[DFT-HSE06] ferroelectric LN (space group R3c, #161), scandium dopant on a lithium site (Sc_Li): closest scandium–oxygen distance, charge state +2 = 2.06 Å, off-center distance of the Sc dopant, charge state +2 = 0.01 Å, closest scandium–oxygen distance, charge state +1 = 2.05 Å, off-center distance of the Sc dopant, charge state +1 = 0.03 Å
[DFT-r2SCAN] wurtzite BeO (space group P63mc), Sc on Be's site: closest scandium–oxygen distance, charge state +1 = 1.92 Å, off-center distance of the Sc dopant, charge state +1 = 0.12 Å, closest scandium–oxygen distance, charge state 0 = 1.95 Å, off-center distance of the Sc dopant, charge state 0 = 0.22 Å, closest scandium–oxygen distance, charge state -1 = 2.02 Å, off-center distance of the Sc dopant, charge state -1 = 0.33 Å
[DFT-r2SCAN] ferroelectric lithium metatantalate, scandium dopant on a tantalum site (Sc_Ta) (remark: this charge state isn't settled): closest scandium–oxygen distance, charge state -2 = 2.04 Å, off-center distance of the Sc dopant, charge state -2 = 0.00 Å